Simulation summary

Ir (space group Fm3̄m, No. 225), shear plane (110), shear direction [11̄0], remaining stresses zero / DFT-r2SCAN (remark: past the first instability in r2SCAN) / distance between the Ir-Ir neighbours that the load stretches most (at 31.5% shear strain): 3.011 Å